Compound, Space group, System, Theory, Remark, Result
Al(CH3)3 adsorbate on the Al-terminated (100) surface of RuAl precovered with 2.5 C₂H₅C₅H₄ per nm², -, lateral cell area: 1.61 nm², optB88-vdW//rev-vdW-DF2, the same calculation in rev-vdW-DF2 missed its lab check on clean surfaces; the clean surface's cell may differ in width; it binds differently on the clean surface, adsorption energy relative to that on the clean surface (positive = destabilized) 0.60 eV
clean Ta(110), -, "surface Ta atom (bonded to 10 Ta, and to F of the adsorbate; level with the adsorbate-free surface's top heavy atom; one of 4 alike) beside reacted MoF6 (split into F4Mo (on Ta) and 2 × F (on Ta)), surface concentration Γ = 0.81 nm⁻²", r2SCAN on r2SCAN+rVV10 geometries, other products may be lower, "Bader charge on Ta in the ground state 0.14 e; final-state partial charge on Ta from Bader analysis, including the charge of the core hole -0.54 e; spread of the Ta 4f7/2 initial-state shifts across like atoms (highest minus lowest) 0.18 eV"
Si-terminated bare CoSi2(111) surface (outermost trilayer Si-Co-Si), -, "Zr atom (bonded to 3 N and C, and to 3 Co of the surface) of intact adsorbed ZrCp(NMe2)3, surface concentration Γ = 0.91 nm⁻²", RPBE ΔSCF on r2SCAN+rVV10 geometries, "its lab check passed, but had no case like this; partly dissociated, with a bond stretched by over 18%; its calibration, in a metal, may not carry over; less sure for a transition metal in a compound", "EB(Zr 3d5/2) (EF = 0, calibrated to one experimental line) 180.41 eV"
"Mg-doped polar orthorhombic (Pca2_1) ZrO2 with Mg on 3.12% of cation sites, compensating vacancies on 1.56% and uncompensated vacancies on 1.56% of the O sites", -, "zero stress, single Zr31MgO62 SQS cell, homogeneous polarization switching with polar and spacer layers interchanged", r2SCAN+rVV10, -, V/N_cation at the transition state 33.87 Å³; computed Eg (at the transition state) 1.54 eV
CoSi, #198, "Br trapped at a vacancy of Co, bromine with 7 Si and 6 Co in its coordination shell", r2SCAN meta-GGA, "rough, from a coarse k-mesh", Ω_rel 14.8 Å³
single adatom of Bi on a one-layer-thick MoSe2 sheet, -, -, HSE06//r2SCAN+rVV10, the same calculation in r2SCAN+rVV10 missed its lab check on barriers, Ea for hopping along the fast-diffusion direction 0.007 eV
beta-Ga2O3, C2/m, "Fe on Ga's site next to interstitial Li, charge +1, spin 5/2, on the Ga site with 6 O at a mean 2.00 Å, about C1 symmetry, nucleus: O with 1 Li at 1.83 Å, 2 Ga at 1.87 to 2.04 Å and 1 Fe at 2.00 Å, 2.0 Å from the atom with the most spin", PBEsol on HSE06 geometries, -, "a_iso(¹⁷O) -12.8 MHz; axial component of the ¹⁷O hyperfine tensor, (A∥ − A_iso)/2 -2.09 MHz; nuclear quadrupole coupling constant of ¹⁷O 4.06 MHz; N↑ − N↓ in the atom's Voronoi cell 0.141 electrons"
fluorinated monoclinic HfO2(-111) surface (18.3 F/nm²), -, "surface Hf atom (bonded to 4 F and 4 O; 2.3 Å below the adsorbate-free surface's top heavy atom) beside intact adsorbed AlMe2Cl, surface concentration Γ = 0.76 nm⁻²", r2SCAN+rVV10, "the surface is metastable, as it has a lower form; a bond of the surface opens", shortest Hf–F bond 2.03 Å; longest Hf–F bond 2.22 Å; shortest Hf–O bond 2.07 Å; longest Hf–O bond 2.30 Å
sapphire (Al2O3), -, "Ca-Si pair (Ca_Al–Si_Al), charge +1, spin 1/2, about C1 symmetry, nucleus: Ca with 6 O at 2.06 to 2.36 Å, part of the defect, 4.07 Å from the atom with the most spin", PBEsol on HSE06 geometries, -, ⁴³Ca nuclear quadrupole coupling constant -4.80 MHz; N↑ − N↓ in the atom's Voronoi cell 0.017 electrons
"dried amorphous SiO2, with strained, exposed Si and 1.4 free OH per nm²", -, "C atom (bonded to 3 H and C; one of 4 alike) of intact adsorbed Zr(NEtMe)4, coverage 0.69 per nm²", PBEsol ΔSCF on r2SCAN+rVV10 geometries, "not checked against measurements; one small patch, and a learned potential made the glass; the surface is metastable, as it has a lower form; at best metastable, as a reacted form is lower", shift in C 1s core-electron binding energy from that of C bonded to 3 H and C in gas-phase Zr(NEtMe)4 0.03 eV
interstitial H near the interface of amorphous Al2O3 on β-Ga2O3(-201), -, "4.7 Å into the amorphous Al2O3 from interface 1, bonded to 1 O at charge +1, bonded to 2 Al at charge -1", HISS, one site in one model; its depth differs with its charge; the same calculation in HSE06 missed its lab check, "effective correlation energy U (negative for negative-U behavior), charge state 0 -3.46 eV"
CdTe, -, "As-Cl pair (As_Te–Cl_Te), charge 0, atom: Cd with 1 As at 2.54 Å and 2 Te at 2.82 Å, 2.5 Å from the defect", PBEsol ΔSCF on r2SCAN geometries, "such values missed their lab check, which had only other elements", Cd 3d core-level shift relative to the perfect crystal 0.02 eV
B at the coincidence interface of Mo(110) with β-Si3N4(0001), -, "one solute atom per 1.05 nm², matched at 15:2 surface cells, rotated by 19.5°, Si3N4 strained by 3.6% and 1.5%", r2SCAN meta-GGA, "this method missed its lab check; an idealized interface, with no sites tried inside the Si3N4; the fracture surfaces are metastable", "Rice-Wang strengthening energy per solute atom (positive = strengthening, negative = embrittling), solute remaining on the Mo surface 0.34 eV; segregation-induced change in ideal work of fracture per unit area, solute ending up on the Mo fracture surface 0.05 J m⁻²"
solid SrF2, Fm-3m, etch reaction SrF2(s) + 2 CH3COOH(g) → Sr(CH3COO)2(g) + 2 HF(g), RPBE//r2SCAN+rVV10, only r2SCAN+rVV10 has a lab check's verdict, "overall reaction energy, normalized per atom removed 2.84 eV"
SiH2Cl2(ads) on TaSi2(10-12) with Si termination and a precoverage of 11.8 Si/nm², -, lateral cell area: 1.53 nm², RPBE//rev-vdW-DF2, the same calculation in rev-vdW-DF2 missed its lab check on clean surfaces, binding energy to the surface (negative if bound) 0.30 eV
"amorphous multicomponent oxide with In, Ga and Zn cations in a mole ratio of 3:1:1", -, "Zn atom (bonded to 4 O; to 5 O without the defect; 3.49 Å from the defect) at interstitial H (charge +1; as a hydroxyl; nearest metals In at 2.4 Å, Zn at 2.5 Å, Zn at 2.6 Å, In at 2.6 Å and In at 2.6 Å)", r2SCAN meta-GGA, such values missed their lab check; a learned potential made the glass, C_Q(⁶⁷Zn) 18.1 MHz; asymmetry parameter η of the electric field gradient tensor 0.60